DFT results

## uncovered TiN(100) vs. amorphous Si3N4 functionalized with NH2 at 4.3/nm² and NH at 4.3/nm², initial uptake of (2,4-dimethylpentadienyl)(ethylcyclopentadienyl)ruthenium after the inhibitor 3-hexyne (100 Pa; a full layer wherever it stays), precursor pressure of 10 Pa
transition-state theory on optB88-vdW//r2SCAN+rVV10 (no better than guessing on published processes) results
remark: r2SCAN+rVV10 missed its lab check on sticking probabilities; first steps on ideal surfaces, not a film's selectivity; one patch of a glass that a learned potential made; the limits are for a further step that takes 1 s or no time; the slab has a lower form; this approach missed its lab check on selectivity; uptake on Si3N4 may be too low; uptake on TiN(100) is rough
lower bound on log₁₀(r_TiN(100)/r_Si3N4) at 150 °C: -48.3
upper-bound log10 uptake-rate ratio TiN(100)/Si3N4 at 150 °C: -40.3